Simulation summary

outward diffusion of P at the Mo/Si-terminated tetragonal MoSi2(110) surface, 1.9 P atoms/nm², from its most stable site 2.15 to 4.3 Å deep to that on the surface by RPBE on rescaled rev-vdW-DF2 geometries (remark: not checked against measurements; metastable, as a structure with a displaced host atom lies over 1 eV lower; a lower route may have been missed; the saddle leads to a state with a displaced host atom; not the effective barrier, as the route passes a lower minimum that would trap the atom) => energy of the saddle point relative to the starting site (without zero-point energy) 0.09 eV
P replacing Cu at the Σ5 [001](210) symmetrical tilt boundary of fcc Cu, coverage of 1 P per 0.14 nm² of grain boundary, strained in tension perpendicular to the boundary at 0 K without Poisson contraction, 30-site bicrystal supercell with a smallest lateral dimension of 3.6 Å and boundaries separated by 12 Å by DFT-r2SCAN (remark: not checked against measurements; usually a few % past an instability) => ideal tensile strength (the highest normal stress) 13.5 GPa
elementary step hfac* + CH3OH* → H(hfac)* + CH3O* over Ir(211), Hhfac: hexafluoroacetylacetone (enol), hfac: hexafluoroacetylacetonate by RPBE//rev-vdW-DF2 => activation barrier from the separately adsorbed reactants 0.76 eV
zinc blende GaP, S_i diffusion, path: the lowest for long-range travel, charge 0 by DFT-r2SCAN (remark: not checked against measurements) => lowest principal value of the saddle's elastic dipole less the ground state's orientation average (positive if it expands the crystal) -6.1 eV, middle principal value of the saddle's elastic dipole less the ground state's orientation average (positive if it expands the crystal) 4.5 eV, highest principal value of the saddle's elastic dipole less the ground state's orientation average (positive if it expands the crystal) 5.7 eV
amorphous In-Ga-Zn-O (In:Ga:Zn = 3:2:1), Zn atom (bonded to 5 O; 2.35 Å from the defect) at interstitial H (charge -1; as a hydroxyl; nearest metals Zn at 2.2 Å, Zn at 2.4 Å, Zn at 2.5 Å, In at 3.0 Å and In at 3.1 Å) by DFT-r2SCAN (remark: such values missed their lab check; a learned potential made the glass; the structure isn't a minimum in HSE06; it may ionize in a larger cell; metals trap two of the electrons, and in HSE06 such forms are almost never as stable as charge +1) => quadrupole coupling C_Q of ⁶⁷Zn 15.9 MHz, field-gradient asymmetry η 0.66
monoclinic HfO2 (space group P21/c), interstitial Ni, net spin 0 μB at charge +2 and 1 μB at charge +1 by DD-r2SCAN (remark: a lower electronic state was found; such values missed their lab check) => emission width at 0 K (electron capture at charge +2) 0.65 eV
elementary step TiCl2* + H* → TiCl* + HCl* on Si/Ti-terminated Ti5Si3(0001) by RPBE//rev-vdW-DF2 (remark: the program warned about an electronic state; the path's real top is probably higher; probably too high; only an estimate, as no saddle converged) => activation barrier from the separately adsorbed reactants 3.04 eV
reactant complex of the gas-phase ligand exchange Mo((CH3)3CN)2Cl2 + BH3 → MoH((CH3)3CN)2Cl + BH2Cl, singlet state by r2SCAN-D4//ωB97X-D3(BJ) (remark: not checked against measurements) => enthalpy at 298 K relative to the separated reactants -134.1 kJ/mol
gaseous VH(OEt)3⁻, triplet, anion of: triethoxohydridovanadium by B2GP-PLYP-D3(BJ)//ωB97X-D3(BJ) (remark: the singlet is spin-contaminated, so the true gap is probably about twice this) => electronic energy of the singlet relative to the triplet 0.54 eV
SiO2(101) (α-cristobalite, 4.9 single silanols/nm²), reaction O-Al(iBu)2* + NH3 → O-Al(iBu)(NH2)* + isobutane (co-reactant's ligand exchange; following O-H* + Al(iBu)3 → O-Al(iBu)2* + isobutane; the grafted Al is bonded to one O and one OH of the surface), simulation cell of area 1.63 nm² by HSE06-D3(BJ)//r2SCAN+rVV10 (remark: not checked against measurements; includes a rearrangement of the surface) => adsorption energy before reaction (negative if bound) -1.19 eV
adsorbed BBr + adsorbed H → adsorbed HBr + adsorbed B over W(110) by r2SCAN+rVV10//rev-vdW-DF2 (remark: not checked against measurements) => reaction energy (each species adsorbed separately) 1.83 eV
wurtzite Al0.67Sc0.33N co-doped with Zn (2.08% of cation sites) and Hf (2.08% of cation sites), fully relaxed, one Al30Sc16HfZnN48 SQS, uniform switching through the layered hexagonal (P6_3/mmc) structure by r2SCAN+rVV10 (remark: this method missed its lab check; real films switch at far lower fields) => intrinsic coercive field from the path's steepest slope (forward) 11.2 MV/cm, intrinsic coercive field from the path's steepest slope (backward) 10.3 MV/cm
a-In-Ga-O (cation ratio In:Ga = 1:2), Ga atom (with a share of the trapped electrons; neighbours O at 1.88, 1.92 and 1.93 Å; nearest metal Ga at 2.53 Å; 2.83 Å from the defect) at interstitial H (charge -1; as a hydroxyl; nearest metals Ga at 2.5 Å, Ga at 2.6 Å, In at 2.6 Å, Ga at 2.8 Å and In at 2.8 Å) by DFT-r2SCAN (remark: not checked against measurements; a learned potential made the glass; metals trap two of the electrons, and in HSE06 such forms are almost never as stable as charge +1; includes a lasting rearrangement of the glass; without the cell's charged background, about 0.2 eV higher per unit of positive charge; with the core hole its sign may differ) => initial-state Ga 1s binding-energy shift (relative to its element's mean in the defect-free film) 0.24 eV, initial-state Ga 1s binding-energy shift (relative to the same atom without the defect) -0.04 eV
SiH3Cl(ads) → SiH3(ads) + Cl(ads) on Ni-terminated δ-Ni2Si(100) (axes b < a < c), Si-precovered at 13.4 nm⁻², A = 1.05 nm² by RPBE//rev-vdW-DF2 => energy of the transition state relative to the gas-phase reactant 0.90 eV
baddeleyite (ZrO2), Te_O, charge -1, spin 1/2, on the O site with 3 Zr at a mean 2.09 Å, about C1 symmetry, nucleus: Zr with 7 O at 2.06 to 2.26 Å, 3.22 Å from the atom with the most spin by DD-PBE0 on HSE06 geometries (remark: hardly checked against measurements for such a metal; the orbital term is left out, and may be large; the isotropic part lacks core polarization) => axial ⁹¹Zr hyperfine coupling b (A∥ = a + 2b) -1.03 MHz
clean AlN(10-10) surface, C atom (in C2H8NSi; bonded to 3 H and N; one of 2 alike) of reacted SiH3(NMe2) (split into C2H8NSi (on Al and N) and H (on Al)), adsorption density 1.08 nm⁻² by PBEsol ΔSCF on r2SCAN+rVV10 geometries (remark: not checked against measurements; other products may be lower) => core-level C 1s binding-energy shift (relative to C bonded to 3 H and N in gaseous SiH3(NMe2)) -0.35 eV